Rh3MgB in Pm-3m by DFT (LDA) → Poisson's ratio (Hill average) 0.275, longitudinal speed of sound in a polycrystal 6.447 km/s, transverse speed of sound in a polycrystal 3.593 km/s, elastic Debye temperature 505.9 K